Simulation summary

r2SCAN gives the (104) surface of Fe3Ni2Cu3 (P4/mmm) a surface energy γ of 2.04 J/m^2.
Boltzmann equation in PET-MAD, on a structure that the potential relaxed and DFT didn't predicts that tetragonal SnBeTl₂Te₄ (I-42m) (temperature: 300) has an average phonon broadening relative to mode frequency at 300 K from the BTE with a machine-learning force field of 21.26 %.
a fit to the RPA's screening (on r2SCAN's bands) gives SrZr(BO3)2 (R-3) a reciprocal screening length of 1.42 Å⁻¹.
r2SCAN+rVV10 gives monoclinic Nb₃TiTe₃I₅ (Cm) a mass per unit volume of 6.36 g/cc, an E_compound − E_competing phases of 47 meV per atom and a cohesive energy (E_coh) of 4.01 eV/atom.
r2SCAN gives monoclinic Ga₄NaK₃O₈ (P2₁) an average volume per atom of 14.8 Å³/atom.
HSE06 gives cubic Pb₂Ag₃Si₃P₆ (I-43m) a calculated band gap Eg of 0.91 eV.
HSE06 gives cubic VNa₃F₆ (Ia-3) a calculated minimum direct energy gap of 3.65 eV, a mass per unit volume of 2.87 g/cc and an E_compound − E_competing phases of 13 meV per atom. When VNa3F6 (cryolite, P21/c) is measured, the density is 3.09 g/cm³ (powder).
r2SCAN predicts that monoclinic NiCoP₆ (C2/m) has a mass per unit volume of 4.34 g/cc, an E_compound − E_competing phases of 16 meV per atom, a cohesive energy (E_coh) of 4.12 eV/atom and a N(EF) of 0.46 per eV per atom.
HSE06 predicts that SmS2 (C2/m) (remark: 4f levels left out) has a calculated band gap Eg of 2.75 eV.
r2SCAN, for the best-conducting or the mean polarisation gives triclinic Cu₃Ge₁₅O₂₆ (P1) (remark: above a zero of ε1 at 0.32 eV that is too damped to count) a lowest plasmon energy ħω_p (highest-conductivity or averaged polarization) of 22.35 eV.
r2SCAN gives orthorhombic SnTiHfO₆ (Pna2₁) (remark: without LO-TO splitting) a top zone-centre optical mode of 803 cm-1.
r2SCAN gives hexagonal Ti₂ScYB₈ (P6/mmm) a net magnetic moment μ of 0.00 μB per atom.